DFT results

nitrogen-containing SiO2 on the ±(0001) surfaces of 4H-SiC, interstitial H (charge 0; spin moment 1 μB; 1.0 Å into the amorphous SiO2 from the interface at the C face (000-1) of 4H-SiC; nearest its centre are H at 0.0 Å, O at 1.0 Å and O at 1.7 Å) in a stack | PBEsol on HSE06 geometries (remark: atoms' shifts narrowly missed their lab check; one small model of the interface; the H stays a proton, with its electrons on the stack's own atoms) | initial-state ΔBE(C 1s) due to the defect (single atom, lower ΔBE of 2 site types 2.7 Å from defect center): 0.06 eV | defect-induced initial-state C 1s binding-energy shift for one atom 2.7 Å from the defect center (higher-valued of 2 site types at that distance): 0.17 eV | initial-state contribution to the defect-induced Si 2p binding-energy shift of an atom 2.9 Å from the defect's center: 0.05 eV | initial-state contribution to the defect-induced O 1s binding-energy shift of an atom 3.0 Å from the defect's center: 0.05 eV | initial-state contribution to the defect-induced Si 2p binding-energy shift of an atom 3.1 Å from the defect's center: -0.21 eV | initial-state contribution to the defect-induced O 1s binding-energy shift of an atom 3.1 Å from the defect's center: -0.11 eV